Simulation summary

According to r2SCAN+rVV10, the band of the rock of CH3 bonded to N (the highest in wavenumber of 3 such; 3 modes per cell) at the reacting site after the step Zr-O-H* + Hf(NMe2)4 → Zr-O-Hf(NMe2)3* + HNMe2 (earlier: ZrCl4 binds at O-H and loses Cl as HCl, then H2O replaces the grafted group's Cl with OH, releasing HCl (three times)) on (101) surface of α-cristobalite SiO2 with 4.9 Q³ silanols/nm² (simulation cell of 1.6 nm²) (remark: such values missed their lab check in r2SCAN+rVV10; the product may have lower forms) has an intensity-weighted centroid of the harmonic frequencies of 1281 cm^-1.